K₃TaNb₂O₉ (Cm) by PBE (remark: doubtful: it includes the strain energy of another functional's geometry) => ΔEf -2.57 eV atom⁻¹
ordered GeS₀.₂₅Se₀.₇₅ (Pm), +1% [001] uniaxial strain by LDA => electron effective mass m* 0.23 m_e
ZrSSe, sheet by r2SCAN => calculated bandgap energy 1.13 eV
ordered WS₁.₅Se₀.₅, two-dimensional structure by PBE (remark: doubtful) => E_vac − E_CBM 3.56 eV
NbP (P-6m2) by LDA => mean atomic volume 15.3 Å3/atom
Ru₂FeV (Fm-3m) by PBE => magnetization M 1.10 μB per atom
CdI2-type platinum(IV) selenide, with the lattice vectors of PtS₂ by r2SCAN => electronic density of states near the Fermi level (within about 0.2 eV) 0.196 states/eV per atom, avg. Fermi velocity vF 4.025 10⁵ m/s
CoNi₃Si₈ (C2/m), +0.5% [010] uniaxial strain by PBEsol => longest Si bond length in the first coordination shell 2.685 Å, ⟨ε⊥⟩ -0.172 %